DFT results

According to revPBE, Si2GeC (P-4m2) (remark: doubtful: the cell and its end members may not have kept one structure) has a mixing energy relative to SiC and SiGe in the F-43m structure of 440.1 meV per atom.

At the DFT-LDA level, Si4GeC3 (P-43m) shows a mixing energy relative to SiC and SiGe in the F-43m structure of 391.4 meV per atom.